DFT results

Calculations on an isolated 0.9 nm thick (110) slab of W in Im-3m, no. 229 (d = 4 ML, current parallel to [001], T = 300 K) with RPBE on rescaled r2SCAN geometries (remark: not checked against measurements) yield a width-normalised ballistic conductance for a chemical potential shift of -0.2 eV of 15.7 G₀/nm, a width-normalised ballistic conductance for a chemical potential shift of -0.1 eV of 16.2 G₀/nm, a width-normalised ballistic conductance for a chemical potential shift of +0.1 eV of 16.4 G₀/nm and a width-normalised ballistic conductance for a chemical potential shift of +0.2 eV of 17.2 G₀/nm.
With DFT-r2SCAN, we obtain for a free-standing 0.75 nm thick (100) film of RuAl in Pm-3m (5 atomic layers, both faces Al-terminated, with 5.6 Cl atoms/nm² adsorbed in an ordered layer on the top face, 300 K, current along [011]) (remark: not checked against measurements) a ballistic-limit G/W of 6.00 G₀/nm, a Sharvin conductance per unit cross section G_Sh/A of 0.623 ×10¹⁵ S/m², an area-normalized ballistic conductance relative to bulk of 0.458, a conductivity relative to bulk at the same constant relaxation time of 0.432 and a ballistic conductance normalized to the clean-film value in the same crystallographic direction of 1.31.
With PBEsol + non-self-consistent spin-orbit coupling on rescaled r2SCAN geometries, we obtain for an isolated 1.21 nm thick (100) slab of TaAs in I4_1md, no. 109 (d = 7 ML, current parallel to [001], T = 300 K) (remark: not checked against measurements; functionals differ widely on its moments) a width-normalised ballistic conductance for a chemical potential shift of -0.2 eV of 1.92 G₀/nm, a width-normalised ballistic conductance for a chemical potential shift of -0.1 eV of 1.98 G₀/nm, a width-normalised ballistic conductance for a chemical potential shift of +0.1 eV of 1.33 G₀/nm and a width-normalised ballistic conductance for a chemical potential shift of +0.2 eV of 1.62 G₀/nm.
Calculations on an isolated 0.76 nm thick (110) slab of Cu in Fm-3m, no. 225 (6 atomic layers thick, top surface covered by an ordered fluorine overlayer at 5.5 atoms nm⁻², T = 300 K, current ∥ [1-10]) with PBEsol on rescaled r2SCAN geometries (remark: not checked against measurements) yield a ballistic-limit G/W of 7.99 G₀/nm, a Sharvin conductance per unit cross section G_Sh/A of 0.819 ×10¹⁵ S/m², an area-normalized ballistic conductance relative to bulk of 0.692, a conductivity relative to bulk at the same constant relaxation time of 0.487 and a ballistic conductance normalized to the clean-film value in the same crystallographic direction of 0.609.
Calculations on an isolated 1.42 nm thick (110) slab of NiAl in Pm-3m, no. 221 (d = 7 ML, current parallel to [1-10], T = 300 K) with RPBE on rescaled r2SCAN geometries (remark: not checked against measurements) yield a ballistic-limit G/W of 17.8 G₀/nm, a Sharvin conductance per unit cross section G_Sh/A of 0.958 ×10¹⁵ S/m², an area-normalized ballistic conductance relative to bulk of 0.961 and a conductivity relative to bulk at the same constant relaxation time of 0.825.
Calculations on an isolated 3.07 nm thick (111) slab of CoSi2 in Fm-3m, no. 225 (30 atomic planes, both sides ending in Si 0.77 Å above the adjacent Co plane as cut, ordered N overlayer adsorbed on the upper side at 8.2 atoms nm⁻², current in the [1-21] direction at 300 K) with PBEsol on rescaled r2SCAN geometries (remark: not checked against measurements) yield a ballistic-limit G/W of 27.9 G₀/nm, a Sharvin conductance per unit cross section G_Sh/A of 0.704 ×10¹⁵ S/m², an area-normalized ballistic conductance relative to bulk of 0.860, a conductivity relative to bulk at the same constant relaxation time of 0.653 and a ballistic conductance normalized to the clean-film value in the same crystallographic direction of 0.924.
Calculations on an isolated 1.07 nm thick (0001) slab of Ru in P6_3/mmc, no. 194 (d = 5 ML, current parallel to [11-20], T = 300 K) with PBEsol + non-self-consistent spin-orbit coupling on rescaled r2SCAN geometries (remark: not checked against measurements) yield a width-normalised ballistic conductance for a chemical potential shift of -0.2 eV of 22.1 G₀/nm, a width-normalised ballistic conductance for a chemical potential shift of -0.1 eV of 23.4 G₀/nm, a width-normalised ballistic conductance for a chemical potential shift of +0.1 eV of 25.3 G₀/nm and a width-normalised ballistic conductance for a chemical potential shift of +0.2 eV of 25.2 G₀/nm.
With RPBE on rescaled PBEsol geometries, we obtain for a free-standing 0.8 nm thick (110) film of CoAl in Pm-3m (4 atomic layers, 300 K, current along [001]) (remark: not checked against measurements) a ballistic-limit G/W of 9.23 G₀/nm, a Sharvin conductance per unit cross section G_Sh/A of 0.880 ×10¹⁵ S/m², an area-normalized ballistic conductance relative to bulk of 1.88 and a conductivity relative to bulk at the same constant relaxation time of 1.44.
With DFT-r2SCAN, we obtain for an isolated 0.59 nm thick (101) slab of MoSi2 in I4/mmm, no. 139 (6 atomic planes, both sides ending in Si 0.99 Å above the adjacent Mo plane as cut, ordered Cl overlayer adsorbed on the upper side at 7.4 atoms nm⁻², current in the [010] direction at 300 K) (remark: not checked against measurements; the adsorbed atoms are so close that they probably repel and overlap) a width-normalised ballistic conductance for a chemical potential shift of -0.2 eV of 3.09 G₀/nm, a width-normalised ballistic conductance for a chemical potential shift of -0.1 eV of 3.19 G₀/nm, a width-normalised ballistic conductance for a chemical potential shift of +0.1 eV of 3.05 G₀/nm and a width-normalised ballistic conductance for a chemical potential shift of +0.2 eV of 3.32 G₀/nm.
Calculations on an isolated 0.66 nm thick (100) slab of CoSi in P2_13, no. 198 (12-atomic-layer slab, Co/Si termination on both sides, each cleaved 1.32 Å above the next Co/Si layer, in-plane current along the less conductive <100> direction at 300 K) with RPBE on rescaled r2SCAN geometries (remark: not checked against measurements; functionals differ widely on its moments) yield a width-normalised ballistic conductance for a chemical potential shift of -0.2 eV of 3.78 G₀/nm, a width-normalised ballistic conductance for a chemical potential shift of -0.1 eV of 4.14 G₀/nm, a width-normalised ballistic conductance for a chemical potential shift of +0.1 eV of 2.86 G₀/nm and a width-normalised ballistic conductance for a chemical potential shift of +0.2 eV of 3.19 G₀/nm.
With RPBE on rescaled r2SCAN geometries, we obtain for a free-standing 3.05 nm thick (110) film of Ag in Fm-3m (21 atomic layers, 300 K, current along [001]) (remark: not checked against measurements) a ballistic-limit G/W of 28.5 G₀/nm, a Sharvin conductance per unit cross section G_Sh/A of 0.706 ×10¹⁵ S/m², an area-normalized ballistic conductance relative to bulk of 0.858 and a conductivity relative to bulk at the same constant relaxation time of 0.736.
With DFT-r2SCAN, we obtain for a free-standing 0.9 nm thick (0001) film of Pd2Si in P-62m (5 atomic layers, both faces Pd/Si-terminated and cut 1.75 Å above the next Pd/Si layer, 300 K, current along [11-20]) (remark: not checked against measurements) a width-normalised ballistic conductance for a chemical potential shift of -0.2 eV of 4.91 G₀/nm, a width-normalised ballistic conductance for a chemical potential shift of -0.1 eV of 3.48 G₀/nm, a width-normalised ballistic conductance for a chemical potential shift of +0.1 eV of 4.32 G₀/nm and a width-normalised ballistic conductance for a chemical potential shift of +0.2 eV of 4.32 G₀/nm.
Calculations on an isolated 0.64 nm thick (001) slab of TiSi2 in Fddd, no. 70 (lattice parameters ordered a < b < c, thickness 3 atomic layers, top face covered with an ordered layer of adsorbed oxygen at 5.1 atoms/nm², [1-10] transport at 300 K) with DFT-r2SCAN (remark: not checked against measurements) yield a width-normalised ballistic conductance for a chemical potential shift of -0.2 eV of 1.93 G₀/nm, a width-normalised ballistic conductance for a chemical potential shift of -0.1 eV of 1.95 G₀/nm, a width-normalised ballistic conductance for a chemical potential shift of +0.1 eV of 2.97 G₀/nm and a width-normalised ballistic conductance for a chemical potential shift of +0.2 eV of 3.59 G₀/nm.
Calculations on an isolated 1.84 nm thick (110) slab of CuAl2 in I4/mcm, no. 140 ([001] transport at 300 K, 17-atomic-layer slab with two Al-terminated surfaces, each cleaved 1.35 Å above the underlying Al layer, top side carrying an ordered N adlayer of 4.9 × 10¹⁴ atoms/cm²) with DFT-r2SCAN (remark: not checked against measurements) yield a width-normalised ballistic conductance for a chemical potential shift of -0.2 eV of 14.8 G₀/nm, a width-normalised ballistic conductance for a chemical potential shift of -0.1 eV of 14.4 G₀/nm, a width-normalised ballistic conductance for a chemical potential shift of +0.1 eV of 14.5 G₀/nm and a width-normalised ballistic conductance for a chemical potential shift of +0.2 eV of 14.2 G₀/nm.
Calculations on an isolated 1.79 nm thick (100) slab of NiSi in Pnma, no. 62 (slab of 28 atomic planes cleaved to leave Si 0.87 Å above the underlying Ni plane on each face, conduction along [001] at 300 K) with RPBE on rescaled r2SCAN geometries (remark: not checked against measurements) yield a width-normalised ballistic conductance for a chemical potential shift of -0.2 eV of 7.24 G₀/nm, a width-normalised ballistic conductance for a chemical potential shift of -0.1 eV of 8.03 G₀/nm, a width-normalised ballistic conductance for a chemical potential shift of +0.1 eV of 8.01 G₀/nm and a width-normalised ballistic conductance for a chemical potential shift of +0.2 eV of 7.70 G₀/nm.
Calculations on an isolated 0.66 nm thick (100) slab of TaP in I4_1md, no. 109 (d = 4 ML, current parallel to [010], T = 300 K) with RPBE on rescaled r2SCAN geometries (remark: not checked against measurements) yield a width-normalised ballistic conductance for a chemical potential shift of -0.2 eV of 3.54 G₀/nm, a width-normalised ballistic conductance for a chemical potential shift of -0.1 eV of 2.93 G₀/nm, a width-normalised ballistic conductance for a chemical potential shift of +0.1 eV of 2.71 G₀/nm and a width-normalised ballistic conductance for a chemical potential shift of +0.2 eV of 3.58 G₀/nm.